Computed values

formula & space group & functional & result \\
\hline
Li2F & P-3m1 & WC & density of states within about 0.2 eV of the Fermi level 0.137 states/eV per atom \\
HfZr4S10 & I4/m, no. 87 & GGA-PBE & formation energy -1.34 eV/atom \\
Sc2InN3 & I4/mmm, no. 139 & GGA-PBE & lattice constant a 3.236 Å; lattice constant c 13.83 Å; density 5.657 g/cm³; mean distance to the nearest neighbour 2.238 Å \\
MnPdCo2 & P4mm & GGA-PBE & formation energy 0.04 eV/atom \\